With EAM (force field), we obtain for Co3AgCu4 (Pmm2) a volume per atom of 12 A^3/atom.